DFT results

r2SCAN gives trigonal Cr4V3W2 in P-3m1 a C11 of 384 GPa, a C12 of 186 GPa, a C13 of 207 GPa, a C33 of 364 GPa, a C44 of 132 GPa and a C14 of 37.0 GPa.